Al4 Ir1 Pd2 Sr1 [R-3m, rhombohedral]
functional: DFT-r2SCAN
⟨q<sub>Bader</sub>⟩(Sr): 1.32 e
⟨q<sub>Bader</sub>⟩(Ir): -3.23 e
⟨q<sub>Bader</sub>⟩(Pd): -1.97 e
⟨q<sub>Bader</sub>⟩(Al): 1.46 e

Hf4 In3 Ti2 [C2/m, monoclinic]
functional: DFT-r2SCAN
⟨q<sub>Bader</sub>⟩(Hf): 0.47 e
⟨q<sub>Bader</sub>⟩(Ti): 0.71 e
⟨q<sub>Bader</sub>⟩(In): -1.10 e